Computed values

formula & space group & method & V/N [A^3/atom] \\
\hline
YCaB$_8$ & #65 & DFT-r2SCAN & 10.3 \\